Calculated properties

[rev-vdW-DF2] β-Si₃N₄(0001) surface terminated with 6.0 NH₂ and 6.0 NH per nm², band of the Si-N stretch of NH2 bonded to Si (2 modes per cell) at the reacting site after the step N-H* + Si(nPr)(OMe)3 → N-Si(nPr)(OMe)2* + MeOH, 1.5 nm² cell (remark: not checked against measurements; the product may have lower forms): infrared intensity (per cell, field normal to the surface) = 23 km/mol
[r2SCAN+rVV10] ruthenium(0001) carrying a quarter monolayer of oxygen in hcp hollows, (2×2), band of the symmetric Ru-O stretch of O bonded to Hf and two Ru (one mode per cell) at the reacting site after the step HfCl4 → HfCl3* + Cl*, 1.0 nm² cell (remark: not checked against measurements; the product may have lower forms): infrared intensity (per cell, field normal to the surface) = 21 km/mol
[r2SCAN+rVV10] amorphous HfO2 with 6.7 OH per nm², band of the bend of OH bonded to two Hf (the higher in wavenumber of 2 such; one mode per cell) at the reacting site after the step O-H* + SiMe3(NMe2) → O-SiMe3* + HNMe2, 1.2 nm² cell (remark: not checked against measurements; one small patch, and a learned potential made the glass; the product may have lower forms): infrared intensity (per cell, field normal to the surface) = 0.3 km/mol
[GGA-PBEsol] hydroxylated (101) face of α-cristobalite SiO₂ with 4.9 OH nm⁻² present as single silanols, band of the antisymmetric In-O stretch of OH bonded to In (one mode per cell) at the reacting site before the step In-O-H* + HfCl4 → In-O-HfCl3* + HCl (earlier: InMe3 binds at O-H and loses Me as CH4, then H2O replaces the grafted group's Me with OH, releasing CH4 (twice)), 1.6 nm² cell (remark: not checked against measurements; rough, from few k-points): infrared intensity (per cell, summed over both in-plane directions) = 100 km/mol
[rev-vdW-DF2] otherwise H-terminated Si(110), band of the bend of SiH bonded to three Si (8 modes per cell) beside the reacting site before the step SnCl4(g) → SnCl3* + Cl* (at two bonded surface atoms (bare Si and bare Si)), 1.3 nm² cell (remark: not checked against measurements): infrared intensity (per cell, field normal to the surface) = 4.8 km/mol
[GGA-PBEsol] Ge(100)-(2×1) surface made up of H–Ge–Ge–SH dimers with all SH groups on one side of the row, band of the antisymmetric Hf-N stretch of N bonded to two C and Hf (mixed with the rock of CH3 bonded to N; symmetric N-C stretch of CH3 bonded to N; one mode per cell) at the reacting site after the step S-H* + Hf(NMe2)4 → S-Hf(NMe2)3* + HNMe2, 1.3 nm² cell (remark: not checked against measurements; the product may have lower forms; rough, from few k-points): infrared intensity (per cell, summed over both in-plane directions) = 32 km/mol
[GGA-PBEsol] otherwise clean Si0.25Ge0.75(001)-2×1, band of the Si-Cl stretch of Cl bonded to Si (one mode per cell) at the reacting site before the step Cl* + H* → HCl(g) (at neighbouring atoms of two dimers in one row (Si-Cl and Si-H)), 2.5 nm² cell (remark: not checked against measurements; rough, from few k-points): infrared intensity (per cell, summed over both in-plane directions) = 24 km/mol
[r2SCAN+rVV10] hydroxylated α-Al₂O₃(0001) surface with 15.3 bridging OH groups per nm², band of the antisymmetric Si-C stretch of CH3 bonded to Si (mixed with the Al-O stretch of OH bonded to two Al; rock of CH3 bonded to Si; 2 modes per cell) at the reacting site before the step O-SiMe3* + AlMe3 → O-AlMe2* + SiMe4 (earlier: SiMe3(NMe2) binds at O-H and loses NMe2 as HNMe2), 1.4 nm² cell (remark: not checked against measurements): infrared intensity (per cell, field normal to the surface) = 16 km/mol
[GGA-PBEsol] amorphous InGaZnO₄ with 6.9 OH/nm², band of the O-H stretch of weakly hydrogen-bonded OH bonded to Ga (one mode per cell) at the reacting site before the step O-H* + AlMe3 → O-AlMe2* + CH4, 1.2 nm² cell (remark: not checked against measurements; one small patch, and a learned potential made the glass; rough, from few k-points): infrared intensity (per cell, summed over both in-plane directions) = 430 km/mol
[rev-vdW-DF2] Ir(111) with fcc-site O at one-quarter-monolayer coverage in a (2×2) arrangement, band of the C-C stretch of CH bonded to two C and Ir (mixed with the bend of CH bonded to two C and Ir; the higher in wavenumber of 2 such; one mode per cell) at the reacting site after the step RuCp2 → Ru(C5H5)* + C5H5*, 1.0 nm² cell (remark: not checked against measurements; the product may have lower forms): infrared intensity (per cell, field normal to the surface) = 0.0 km/mol
[GGA-PBEsol] AlN(101̄0) with all Al on-top sites singly occupied by NH₂ and all N on-top sites by H, band of the wag of NH2 bonded to Al (mixed with the rock of NH2 bonded to Al; the higher in wavenumber of 2 such; one mode per cell) at the reacting site after the step N-H* + HfCl4 → N-HfCl3* + HCl, 0.9 nm² cell (remark: not checked against measurements; the product may have lower forms): infrared intensity (per cell, field normal to the surface) = 2.4 km/mol